Computed values

| Compound | Symmetry | System | Functional | Remark | EA [eV] |
|---|---|---|---|---|---|
| MgCd2Te3(110) slab | Cmc21 | 9.0 Å slab | DFT (PBEsol) | - | 3.6 |
| NaMg2AlS4(100) slab | I-42m | 6.0 Å slab | BLYP | - | 3.5 |
| MnSnS4 | P2/m | atomically thin sheet, 2 ML | HSE06 hybrid DFT | doubtful | 5.9 |
| WTi2SiC4(11-20) slab | P3m1 | 4.8 Å slab | DFT (PBEsol) | - | 3.9 |